First-principles data

PBE0-D3(BJ) on r²SCAN+rVV10 geometries run on FSG dielectric (SiOF) with [F] = 7 at.% (Si₃₆F₈O₆₈), reaction Si-O + H2S → Si-SH + H-O of one molecule with one Si-O bond, breaking one 1.63 Å bond, chosen for its low saddle-point energy, between an attacked Si with 4 O ligands and a leaving O linking 2 Si at an angle of 132° (remark: barely checked against measurements; the glass is a bond-switching model; probably about 0.2 eV too low, to judge by coupled cluster on molecules; the highest of 2 saddles) finished: ΔE‡ (relative to the separated gas molecule and glass) = 1.25 eV, reaction barrier measured from the molecule's most stable state beside the bond = 1.72 eV
r²SCAN+rVV10 run on fluorinated hexagonal wurtzite (P6_3mc) ZnO(101̄0) with 11.9 F/nm², ligand transfer F* + ZrCl4 → Cl* + ZrFCl3, which hands Cl to a top Zn atom (originally bonded to 4 F and 1 O), A = 1.34 nm² per surface cell (remark: this method missed its lab check on barriers; a higher saddle may lie on the way; the surface is metastable, as it has a lower form) finished: TS energy relative to separated reactants = -1.92 eV, barrier for the reverse step, starting from the adsorbed products = 0.56 eV
rev-vdW-DF2 on r²SCAN+rVV10 geometries run on organosilicate glass (SiCOH) with one methyl group to three Si (modelled as Si30C10O55H30), reaction Si-O + HBr → Si-Br + H-O of one molecule with one Si-O bond, lowest found in a search over such bonds (remark: barely checked against measurements; the glass is a bond-switching model; probably about 0.2 eV too low, to judge by coupled cluster on molecules; the attacked bond doesn't fully break) finished: ΔE‡ (relative to the separated gas molecule and glass) = 0.69 eV
PBE0-D3(BJ) on r²SCAN+rVV10 geometries run on amorphous silicon oxycarbide with 9% C and no H (modelled as Si42C10O64), reaction Si-C + CH3OH → Si-OCH3 + H-C of one molecule with one Si-C bond, mean over 3 typical bonds (remark: barely checked against measurements; the glass is a bond-switching model; probably about 0.2 eV too low, to judge by coupled cluster on molecules) finished: ΔE‡ (relative to the separated gas molecule and glass) = 2.77 eV
rev-vdW-DF2 on r²SCAN+rVV10 geometries run on borosilicate glass (BSG) with 4 B atoms per 15 Si atoms (Si₃₀B₈O₇₂ cell), reaction B-O + HCl → B-Cl + H-O of one molecule with one B-O bond, single site picked for low TS energy, d(B–O) = 1.36 Å, attacked B coordination 3 O, leaving O coordination 1 B + 1 Si, ∠B–O–Si = 138° (remark: barely checked against measurements; the glass is a bond-switching model; probably about 0.2 eV too low, to judge by coupled cluster on molecules; the attacked bond doesn't fully break) finished: ΔE‡ (relative to the separated gas molecule and glass) = 0.49 eV, reaction barrier measured from the molecule's most stable state beside the bond = 0.90 eV
r²SCAN on r²SCAN+rVV10 geometries run on HfSiO₄ in the amorphous state, reaction Hf-O + H2S → Hf-SH + H-O of one molecule with one Hf-O bond, averaged over 3 representative bonds (remark: barely checked against measurements; a learned potential made the glass; probably about 0.2 eV too low, to judge by coupled cluster on molecules; the search is unsure in glasses with a metal; many such bonds gave no path; at some sites the attacked bond doesn't fully break; at some sites it includes a lasting rearrangement of the glass) finished: ΔE‡ (relative to the separated gas molecule and glass) = 1.98 eV
rev-vdW-DF2 on r²SCAN+rVV10 geometries run on amorphous SiOₓ with x = 1.5 (modelled as Si44O66), reaction Si-O + NH3 → Si-NH2 + H-O of one molecule with one Si-O bond, lowest found in a search over such bonds (remark: barely checked against measurements; the glass is a bond-switching model; probably about 0.2 eV too low, to judge by coupled cluster on molecules) finished: ΔE‡ (relative to the separated gas molecule and glass) = 0.48 eV
PBE0-D3(BJ) on r²SCAN+rVV10 geometries run on amorphous Hf2Si2O5N2, reaction Si-N + H2 → Si-H + H-N of one molecule with one Si-N bond, at one 1.68 Å bond picked as typical, with the attacked Si bonded to 2 O and 2 N, and the leaving N to 2 Si and 1 Hf at angles of 126° and 134° to the bond (remark: barely checked against measurements; a learned potential made the glass; probably about 0.2 eV too low, to judge by coupled cluster on molecules; the search is unsure in glasses with a metal; the attacked bond doesn't fully break; a higher saddle may lie on the way) finished: ΔE‡ (relative to the separated gas molecule and glass) = 2.68 eV, reaction barrier measured from the molecule's most stable state beside the bond = 1.84 eV
r²SCAN+rVV10 run on α-cristobalite SiO₂(101) at 4.9 NH₂/nm², etch step (*O)SiF3 + HF(g) + H2O(g) → *OH + H2O(g) + SiF4(g) (HF breaking the last Si-O back bond, with H2O as the proton's relay; once the site has reacted with 2 HF), 1.63 nm² slab model (remark: this method missed its lab check on barriers; a higher saddle may lie on the way; a lower path may exist; the saddle covers only a later part of the step; the surface is metastable, as it has a lower form) finished: barrier height relative to the separated reactants = -0.63 eV
r²SCAN+rVV10 run on amorphous CaMgSi2O6, reaction Ca-O + HF → Ca-F + H-O of one molecule with one Ca-O bond, at one 2.36 Å bond picked as typical, with the attacked Ca bonded to 6 O, and the leaving O to 1 Si, 1 Mg and 1 Ca at angles of 104° and 129° to the bond (remark: barely checked against measurements; a learned potential made the glass; other bonds change too; probably about 0.2 eV too low, to judge by coupled cluster on molecules; the search is unsure in glasses with a metal; the attacked bond doesn't fully break) finished: ΔE‡ (relative to the separated gas molecule and glass) = 0.11 eV, reaction barrier measured from the molecule's most stable state beside the bond = 0.80 eV
PBE0-D3(BJ) on r²SCAN+rVV10 geometries run on SnO₂ in the amorphous state, reaction Sn-O + H2 → Sn-H + H-O of one molecule with one Sn-O bond, one site selected for a low-lying transition state and product, d(Sn–O) = 1.93 Å, ∠Sn–O–Sn = 128°, attacked Sn with 5 O neighbors, leaving O with 2 Sn (remark: barely checked against measurements; a learned potential made the glass; probably about 0.2 eV too low, to judge by coupled cluster on molecules; the search is unsure in glasses with a metal; reducing the cations instead may be far more favourable; the attacked bond doesn't fully break) finished: ΔE‡ (relative to the separated gas molecule and glass) = 0.53 eV, reaction barrier measured from the molecule's most stable state beside the bond = 0.26 eV
PBE0-D3(BJ) on r²SCAN+rVV10 geometries run on ZnSnO₃ in the amorphous state, reaction Sn-O + H2 → Sn-H + H-O of one molecule with one Sn-O bond, at a representative 2.09 Å Sn–O bond, with the attacked Sn coordinated by 6 O, and the leaving O by 2 Sn and 1 Zn at 98° and 108° to that bond (remark: barely checked against measurements; a learned potential made the glass; other bonds change too; probably about 0.2 eV too low, to judge by coupled cluster on molecules; the search is unsure in glasses with a metal; reducing the cations instead may be far more favourable) finished: ΔE‡ (relative to the separated gas molecule and glass) = 2.18 eV, reaction barrier measured from the molecule's most stable state beside the bond = 1.39 eV
PBE0-D3(BJ) on r²SCAN+rVV10 geometries run on GeO₂ in the amorphous state, reaction Ge-O + HCl → Ge-Cl + H-O of one molecule with one Ge-O bond, attack on Ge bonded to 4 O, cleaving one 1.74 Å bond to O that bridges 2 Ge at 136°, site chosen for low product energy (remark: barely checked against measurements; a learned potential made the glass; probably about 0.2 eV too low, to judge by coupled cluster on molecules; the attacked bond doesn't fully break) finished: ΔE‡ (relative to the separated gas molecule and glass) = 0.31 eV, reaction barrier measured from the molecule's most stable state beside the bond = 0.76 eV
PBE0-D3(BJ) on r²SCAN+rVV10 geometries run on methyl-terminated OSG (SiCOH) with Me/Si = 1.0 (Si₂₂C₂₂O₃₃H₆₆ cell), reaction Si-O + H2S → Si-SH + H-O of one molecule with one Si-O bond, attack on Si bonded to 3 O and 1 C, cleaving one typical 1.61 Å bond to O that bridges 2 Si at 149° (remark: barely checked against measurements; the glass is a bond-switching model; probably about 0.2 eV too low, to judge by coupled cluster on molecules; a higher saddle may lie on the way) finished: ΔE‡ (relative to the separated gas molecule and glass) = 1.77 eV, reaction barrier measured from the molecule's most stable state beside the bond = 2.22 eV
PBE0-D3(BJ) on r²SCAN+rVV10 geometries run on SrTiO₃ in the amorphous state, reaction Sr-O + H2 → Sr-H + H-O of one molecule with one Sr-O bond, minimum from a search over such bonds (remark: barely checked against measurements; a learned potential made the glass; probably about 0.2 eV too low, to judge by coupled cluster on molecules; the search is unsure in glasses with a metal; reducing the cations instead may be far more favourable; the attacked bond doesn't fully break) finished: ΔE‡ (relative to the separated gas molecule and glass) = 0.14 eV
r²SCAN+rVV10 run on amorphous GeS2, reaction S-S + HBr → S-Br + H-S of one molecule with one S-S bond, at one 2.05 Å bond picked for a low transition state, with the attacked S bonded to 1 S and 1 Ge, and the leaving S to 1 S and 1 Ge at an angle of 101° to the bond (remark: barely checked against measurements; a learned potential made the glass; other bonds change too; probably about 0.2 eV too low, to judge by coupled cluster on molecules; the highest of 2 saddles) finished: ΔE‡ (relative to the separated gas molecule and glass) = 0.59 eV, reaction barrier measured from the molecule's most stable state beside the bond = 1.05 eV
rev-vdW-DF2 on r²SCAN+rVV10 geometries run on amorphous Nb2O5, reaction Nb-O + NH3 → Nb-NH2 + H-O of one molecule with one Nb-O bond, lowest found in a search over such bonds (remark: barely checked against measurements; a learned potential made the glass; probably about 0.2 eV too low, to judge by coupled cluster on molecules; the search is unsure in glasses with a metal) finished: ΔE‡ (relative to the separated gas molecule and glass) = -0.08 eV